Calculated properties

LaMgAl (Imma, no. 74) / r2SCAN+rVV10 / Al EFG Vzz: 1.97 10²¹ V/m² / Al quadrupolar asymmetry parameter ηQ: 0.07 / highest ²⁷Al NQR frequency: 2.09 MHz
Li2ZrTeO6 (R3) / HSE06 hybrid DFT / magnetic moment: 0.00 μB per atom
sulvanite Cu3NbTe4 (P-43m) / r2SCAN with spin-orbit coupling / single-axis share of the spin texture at the conduction band minimum in r²SCAN: 50 % / spin splitting at the bottom of the conduction band with the r2SCAN meta-GGA: 2 meV / VBM spin splitting (r2SCAN): 2 meV / energy separation between the valence-band maximum and the split-off band in r2SCAN: 0.261 eV / r2SCAN k-linear spin-splitting coefficient at the CBM: 0.11 eV Å
LuPaO4 (P4/mmm) / r2SCAN meta-GGA / Debye sound velocity: 3.31 km s⁻¹ / maximum sound velocity over all directions: 6.56 km s⁻¹ / minimum acoustic velocity v_min over all propagation directions: 2.31 km s⁻¹ / acoustic impedance Z (polycrystal): 59.8 MRayl / Cahill–Watson–Pohl κL,min at T = 300 K: 1.05 W m⁻¹ K⁻¹